According to HSE06 hybrid DFT, a nitrogen substitutional on oxygen adjacent to a vacancy on the zinc sublattice (N$_{\mathrm{O}}$–V$_{\mathrm{Zn}}$) in wurtzite OZn [P6$_{3}$mc, #186] (charge 0, spin 1/2, about C1 symmetry, nucleus: O with 1 N at 1.37 Å and 2 Zn at 2.06 to 2.07 Å, part of the defect, 1.37 Å from the atom with the most spin) (remark: this charge is never the stable one) has a net p spin on the atom (in its PAW sphere) of 0.178 electrons.
At the HSE06 hybrid DFT level, an oxygen–zirconium divacancy (V$_{\mathrm{O}}$–V$_{\mathrm{Zr}}$) in monoclinic O$_{2}$Zr (charge -1, spin 1/2, on the O site with 3 Zr at a mean 2.09 Å, about C1 symmetry, nucleus: O with 2 Zr at 1.93 to 2.00 Å, 2.82 Å from the atom with the most spin) (remark: this charge is never the stable one) shows a net p spin on the atom (in its PAW sphere) of 0.023 electrons.
At the HSE06 hybrid DFT level, a vacancy on the silicon sublattice adjacent to an interstitial hydrogen atom (V$_{\mathrm{Si}}$–H$_{\mathrm{i}}$) in α-quartz O$_{2}$Si [P3$_{2}$21, #154] (charge +1, spin 1, about C1 symmetry, nucleus: O with 1 O at 1.21 Å, part of the defect, 1.21 Å from the atom with the most spin) shows a net p spin on the atom (in its PAW sphere) of 0.787 electrons.
According to HSE06 hybrid DFT, an iron substitutional on gallium adjacent to an interstitial hydrogen atom (Fe$_{\mathrm{Ga}}$–H$_{\mathrm{i}}$) in wurtzite GaN [P6$_{3}$mc, #186] (charge +1, spin 5/2, about C3v symmetry, nucleus: N with 1 H at 1.01 Å and 3 Ga at 1.95 Å, 3.06 Å from the atom with the most spin) has a net p spin on the atom (in its PAW sphere) of 0.020 electrons.
At the HSE06 hybrid DFT level, a nitrogen substitutional on carbon adjacent to a vacancy on the silicon sublattice (N$_{\mathrm{C}}$–V$_{\mathrm{Si}}$) in 4H-CSi (4H polytype, charge 0, spin 3/2, on the hexagonal site of C and the quasi-cubic site of Si, about Cs symmetry, nucleus: N with 3 Si at 1.78 Å, part of the defect, 3.47 Å from the atom with the most spin) (remark: a state with opposed spins is lower; not HSE06's ground state) shows a net p spin on the atom (in its PAW sphere) of 0.029 electrons.
According to HSE06 hybrid DFT, a vacancy on the gallium sublattice (V$_{\mathrm{Ga}}$) in beta-Ga$_{2}$O$_{3}$ (charge -2, spin 1/2, on the Ga site with 4 O at a mean 1.84 Å, about Cs symmetry, nucleus: O with 2 Ga at 1.98 Å, with the most spin) (remark: the state is in doubt) has a net p spin on the atom (in its PAW sphere) of 0.733 electrons.
According to HSE06 hybrid DFT, a silicon substitutional on nitrogen (Si$_{\mathrm{N}}$) in w-AlN (charge +2, spin 3/2, about C3v symmetry, nucleus: N with 4 Al at 1.84 to 1.90 Å, 3.39 Å from the atom with the most spin, mean of 3 alike) has a net p spin on the atom (in its PAW sphere) of 0.029 electrons.
At the HSE06 hybrid DFT level, an indium–oxygen divacancy (V$_{\mathrm{In}}$–V$_{\mathrm{O}}$) in bixbyite In$_{2}$O$_{3}$ [Ia-3, #206] (charge 0, spin 1/2, on the In site with 6 O at a mean 2.19 Å, about C1 symmetry, nucleus: O with 3 In at 2.11 to 2.13 Å, 2.99 Å from the atom with the most spin) (remark: this charge is never the stable one) shows a net p spin on the atom (in its PAW sphere) of 0.023 electrons.
According to HSE06 hybrid DFT, In on Hf's site next to a vacancy of O in monoclinic HfO2 [P21/c] (charge 0, spin 1/2, on the O site with 3 Hf at a mean 2.08 Å, about C1 symmetry, nucleus: O with 3 Hf at 2.14 to 2.21 Å and 1 In at 2.19 Å, 2.19 Å from the atom with the most spin) (remark: this charge is never the stable one) has a net p spin on the atom (in its PAW sphere) of 0.027 electrons.
At the HSE06 hybrid DFT level, a vacancy on the zinc sublattice (V$_{\mathrm{Zn}}$) in InGaZnO$_{4}$ (indium gallium zinc oxide) [P2/m, #10] (Ga and Zn ordered in rows, charge +1, spin 1/2, about C1 symmetry, nucleus: O with 1 O at 1.32 Å and 1 In at 2.37 Å, part of the defect and with the most spin) (remark: the state is in doubt) shows a net p spin on the atom (in its PAW sphere) of 0.479 electrons.
According to HSE06 hybrid DFT, a carbon substitutional on aluminum adjacent to a vacancy on the aluminum sublattice (C$_{\mathrm{Al}}$–V$_{\mathrm{Al}}$) in α-Al$_{2}$O$_{3}$ (charge 0, spin 1, about C1 symmetry, nucleus: O with 3 Al at 1.87 to 1.99 Å, with the most spin) (remark: the ground state is unsure) has a net p spin on the atom (in its PAW sphere) of 0.644 electrons.
At the HSE06 hybrid DFT level, a boron–nitrogen divacancy (V$_{\mathrm{B}}$–V$_{\mathrm{N}}$) in BN [F-43m, #216] (charge -1, spin 1/2, about Cs symmetry, nucleus: N with 4 B at 1.56 to 1.59 Å, 2.45 Å from the atom with the most spin, mean of 2 alike) shows a net p spin on the atom (in its PAW sphere) of 0.029 electrons.
According to HSE06 hybrid DFT, interstitial Ti in beta-Si3N4 [P63/m] (charge 0, spin 1, about Ci symmetry, nucleus: N with 3 Si at 1.73 to 1.74 Å, 3.29 Å from the atom with the most spin, mean of 2 alike) (remark: this charge is never the stable one) has a net p spin on the atom (in its PAW sphere) of 0.006 electrons.
According to HSE06 hybrid DFT, a nitrogen substitutional on oxygen adjacent to a vacancy on the lanthanum sublattice (N$_{\mathrm{O}}$–V$_{\mathrm{La}}$) in hexagonal La$_{2}$O$_{3}$ (charge +1, spin 1/2, on the O site with 4 La at a mean 2.39 Å, about C1 symmetry, nucleus: N with 2 O at 1.36 to 1.37 Å and 3 La at 2.96 to 3.26 Å, part of the defect and with the most spin) has a net p spin on the atom (in its PAW sphere) of 0.468 electrons.
According to HSE06 hybrid DFT, Zn on Si's site in Si2N2O [Cmc21] (charge 0, spin 1, about C1 symmetry, nucleus: N with 2 Si at 1.73 to 1.74 Å and 1 Zn at 1.99 Å, with the most spin, mean of 2 alike) has a net p spin on the atom (in its PAW sphere) of 0.510 electrons.
At the HSE06 hybrid DFT level, an oxygen–strontium divacancy (V$_{\mathrm{O}}$–V$_{\mathrm{Sr}}$) in tetragonal O$_{3}$SrTi (charge +1, spin 1/2, on the O site with 4 Sr and 2 Ti at a mean 2.49 Å, about C1 symmetry, nucleus: Ti with 5 O at 1.76 to 1.93 Å, 1.93 Å from the atom with the most spin) (remark: this charge is never the stable one; some of the distortion may be the host's own) shows a net p spin on the atom (in its PAW sphere) of -0.004 electrons and a net d spin on the atom (in its PAW sphere) of -0.041 electrons.
According to HSE06 hybrid DFT, Ga on Ti's site in rutile TiO2 [P42/mnm] (charge 0, spin 1/2, about C1 symmetry, nucleus: O with 3 Ti at 1.92 to 2.01 Å, 2.74 Å from the atom with the most spin, mean of 2 alike) has a net p spin on the atom (in its PAW sphere) of 0.016 electrons.
At the HSE06 hybrid DFT level, an aluminum substitutional on zirconium (Al$_{\mathrm{Zr}}$) in ordered Hf$_{0.5}$Zr$_{0.5}$O$_{2}$ [Pc, #7] (polar orthorhombic phase, Hf and Zr in alternate (001) planes, charge 0, spin 1/2, about C1 symmetry, nucleus: O with 2 Zr at 2.00 to 2.26 Å and 1 Hf at 2.13 Å, 2.68 Å from the atom with the most spin) (remark: a lower, rearranged state exists) shows a net p spin on the atom (in its PAW sphere) of 0.046 electrons.
According to HSE06 hybrid DFT, silicon on the hafnium site (Si$_{\mathrm{Hf}}$) in zircon-type HfO$_{4}$Si (charge +1, spin 1/2, about C1 symmetry, nucleus: O with 1 Si at 1.67 Å and 1 Hf at 2.15 Å, with the most spin) (remark: a lower, rearranged state exists) has a net p spin on the atom (in its PAW sphere) of 0.614 electrons.